Calculated properties

Within r2SCAN+U, CdMnSi2O6 (space group C2) is found to have a formation enthalpy of -2.56 eV/atom.
CuNpO$_4$ (space group P2$_1$/c, monoclinic) was studied in r²SCAN, where its formation enthalpy equals -2.24 eV/atom.